First-principles data

Compound	Symmetry	Method	ΔHf [eV per atom]
calcium tin oxide (Ca₃Sn₂O₇)	Cmc2₁, orthorhombic	HSE06	-2.41
yttrium copper silicide (YCu₂Si₂)	I4/mmm, tetragonal	r2SCAN+rVV10	-0.65
scandium rhodium germanide (ScRhGe)	Pnma, orthorhombic	r²SCAN	-1.05
Bi₂O₅S	Aem2, orthorhombic	r²SCAN	-1.34
CaMn2Bi2	P-3m1	r²SCAN	-0.42
KLaNb2O7	Amm2	r2SCAN+rVV10	-3.12
HfBeBi intermetallic	Cmcm, orthorhombic	r2SCAN+rVV10	-0.29
lithium samarium iron oxide (LiSm₂FeO₆)	P2₁/c, monoclinic	r²SCAN	-2.77
barium mercury sulfide (BaHgS₂)	Pmc2₁, orthorhombic	r2SCANh	-1.42
hafnium cobalt copper germanide (Hf₂CoCuGe₂)	P2₁/m, monoclinic	r²SCAN	-0.59
ClGaTe	Pnnm, orthorhombic	rev-vdW-DF2	-0.76
Heusler Cu₂InY	Fm3̄m, cubic	r²SCAN	-0.36